Computed values

[r2SCAN] Rh3SbS6 (R3, No. 146): density = 5.69 g/cm³, energy above competing phases = 123 meV/atom, cohesive energy = 4.10 eV/atom, states at Fermi level = 0.27 per eV per atom
[r2SCAN] Cs2Sn2Te3 (I213, No. 199): density = 3.70 g/cm³, energy above competing phases = 99 meV/atom, cohesive energy = 2.78 eV/atom
[r2SCAN] Na4Li2O (P-3m1): density = 1.27 g/cm³, energy above competing phases = 189 meV/atom, cohesive energy = 2.13 eV/atom, states at Fermi level = 0.25 per eV per atom
[r2SCAN] TiBeSi (P-6m2, No. 187): density = 3.73 g/cm³, energy above competing phases = 43 meV/atom, cohesive energy = 4.93 eV/atom, states at Fermi level = 0.21 per eV per atom